| Compound | Symmetry | Case | Method | Remark | Result |
|---|---|---|---|---|---|
| α-quartz SiO2 | P3221 | Cd_Si defect, charge +2, spin 2, about C2 symmetry, nucleus: Si with 4 O at 1.58 to 1.68 Å, 1.68 Å from the atom with the most spin, mean of 4 alike | r2SCAN on HSE06 geometries | a lower, rearranged state exists; the ground state is unsure | net unpaired spin inside the atomic Voronoi polyhedron -0.016 electrons |
| InP | F-43m | Mg substituting for In at the P core of a 30° Shockley partial, Burgers vector 1/6⟨112⟩, line along ⟨110⟩, glide plane (111), core structure: glide set, with its core atoms paired along the line, one defect per 16.7 Å of line | r2SCAN meta-GGA | - | Mg nearest-neighbour distance at the dislocation core (q = -1) 2.52 Å; Löwdin Q(Mg), core site, charge state -1 1.43 e; distance of the lowest-energy site from the dislocation core centre, charge state -1 2.0 Å; excess Voronoi volume of its most stable site in the clean dislocation core, for charge state -1 9.8 % |
| gas-phase dissociative ionization e⁻ + RhH(chd) → RhH⁺ + chd + 2 e⁻ | - | chd: 1,3-cyclohexadiene | CCSD(T)//ωB97X-D3(BJ) | not checked against measurements; a large triples correction | thermochemical threshold at 0 K 10.73 eV |
| amorphous Ga2O3 | - | O atom (bonded to 3 Ga; 2.90 Å from the defect) at an O vacancy (charge 0; the missing O was bonded to 3 Ga; nearest metals Ga at 1.4 Å, Ga at 1.7 Å, Ga at 2.5 Å, Ga at 3.3 Å and Ga at 3.4 Å) | LAK on r2SCAN geometries | such values missed their lab check; a learned potential made the glass | ¹⁷O quadrupole coupling constant (C_Q) 5.14 MHz |
| amorphous In-Zn oxide (In:Zn = 2:1) | - | Zn atom (bonded to 4 O at 1.95 to 2.03 Å), defect-free, quenched sample 3 | r2SCAN with semicore states | such values missed their lab check; a learned potential made the glass | QCC C_Q for Zn-67 -8.4 MHz |
| magnesium and tungsten co-doped tetragonal-phase ZrO2 (P42/nmc), at 3.12% and 3.12% of cation sites, respectively | - | stress-free, one quasi-random Zr30MgWO64 cell | GGA-PBEsol | not checked against measurements | computed VBM–CBM gap (counting any defect levels) 3.0 eV |
| HfC | Fm-3m | F_i defect, F takes a site of C and pushes that atom out, under 1 bar of F2, if no compound forms | RPBE on rescaled r2SCAN geometries | not checked against measurements | log₁₀ solubility of F (F/host atomic ratio) at 100 °C -11.6; log₁₀ solubility of F (F/host atomic ratio) at 400 °C -7.8; log₁₀ solubility of F (F/host atomic ratio) at 800 °C -6.0 |
| amorphous oxide with a metal composition of In:Ga:Zn = 2:3:1 | - | O atom (bonded to 2 In and 2 Ga at 1.87 to 2.18 Å), defect-free, quenched sample 4 | r2SCAN with semicore states | such values missed their lab check; a learned potential made the glass | ¹⁷O quadrupole coupling constant (C_Q) 2.08 MHz |
| Ge(001)-(2×1):H surface, apart from the reacting sites | - | reaction SiHCl3(g) → SiCl3* + H* (dissociative adsorption; SiCl3 goes to the Sn atom and H to the Ge atom) at the two atoms of one dimer (bare Ge and bare Sn), 2.56 nm² cell | r2SCAN+rVV10 | - | d(Si–Sn) at the TS (bond formed) 2.95 Å; d(H–Ge) at the TS (bond formed) 1.74 Å; TS bond length of the Si–H bond that is cleaved 1.66 Å; lower bound on the imaginary frequency of the transition state 84 cm⁻¹ |
| surface reaction Co(CH2CHCH2)(CO)3_ads → Co(CH2CHCH)(CO)3_ads + H_ads on single-crystal Co(0001) | - | - | r2SCAN+rVV10//rev-vdW-DF2 | the same calculation in rev-vdW-DF2 missed its lab check; a ligand is bound by another atom than usual; its magnetic state may differ from rev-vdW-DF2's; it probably has a faster way to split | activation energy from the adsorbed reactant 0.78 eV |
| zircon-type HfSiO4 | - | Ge_Hf defect, net spin 0 μB at charge 0 and 1 μB at charge -1 | HISS + one-dimensional multiphonon theory with HSE06 coupling | one charge is never the lowest (negative U); from an extrapolated curve; such values missed their lab check badly, and real capture can be far faster | direct NMP electron capture cross section, 300 K, charge state 0 4.5e-18 cm² |
| the reaction Mo(CH2CHCHCH2)2* → Mo(CH2CHCHCH2)(CH2CHCCH2)* + H* on Mo(110) | - | - | rev-vdW-DF2 | this method missed its lab check | activation energy from the adsorbed reactant 0.59 eV |
| interstitial H in the GeO2/Ge(110) interface region | - | 7.7 Å into the Ge from interface 1, bonded to 2 Ge at charge +1, bonded to 1 Ge at charge -1 | HISS | one site in one model; its depth differs with its charge; the same calculation in HSE06 missed its lab check | Hubbard U of the defect level, U_eff, with q = 0 as the middle charge state -0.56 eV |
| ZnSe | - | P_Se defect, net spin 0 μB at charge +1 and 1 μB at charge 0 | HISS | this method missed its lab check | transition level ε(+/0) measured from the VBM 0.43 eV; transition level ε(+/0) measured down from the CBM 2.43 eV |
| bixbyite In2O3 | Ia-3 | Mo on In's site next to interstitial O, charge 0, spin 1/2, on the In site with 6 O at a mean 2.19 Å, about C1 symmetry, nucleus: In with 6 O at 2.13 to 2.31 Å, 3.31 Å from the atom with the most spin | HSE06 hybrid DFT | the isotropic part lacks core polarization | smallest-magnitude principal value of the ¹¹⁵In hyperfine tensor 194 MHz; principal ¹¹⁵In hyperfine coupling constant of intermediate magnitude 194 MHz; ¹¹⁵In hyperfine A-tensor eigenvalue with the largest absolute value 209 MHz |
| 4-layer GaSe in the AbbA-BccB-AbbA-BaaB stacking order | - | sites lettered from the bottom, anions in capitals | r2SCAN+rVV10 | not checked against measurements | energy of the top of the valence band measured from the vacuum level on the upper side, at 0.07 of the distance from Γ to K -5.489 eV; fraction of the VBM probability density in layer 1 from the bottom 15 %; fraction of the VBM probability density in layer 2 from the bottom 37 %; fraction of the VBM probability density in layer 3 from the bottom 35 %; fraction of the VBM probability density in layer 4 from the bottom 13 %; Γ-valley conduction band edge E_c relative to the vacuum level on the upper side -3.776 eV |